Simulation summary

Formula, Space group, Theory, Result
Pm3Sm5N8, R-3m, r2SCAN, electron density of states mass 0.42 m_e; effective density of conduction states at 300 K 6.8e+18 per cm³; distance to the next conduction band 0.00 eV; hole mass 0.44 m_e; hole density of states mass 1.2 m_e; effective density of valence states at 300 K 3.3e+19 per cm³
trigonal K₃H₂I, No. 164, r²SCAN+rVV10 shifted to the HSE06 gap, refractive index at long wavelengths 1.67; electronic permittivity 2.80; refractive index at 589 nm 1.72; birefringence at long wavelengths 0.024; birefringence at 589 nm 0.027; Abbe number 21
trigonal RbKPaBr₆, No. 163, r²SCAN+rVV10, other spins edge below the valence band top 2.39 eV; other spins edge above the conduction band bottom 0.40 eV
rhombohedral CsNpF₆, No. 148, r²SCAN+U, site moments (Np) 1.78 μB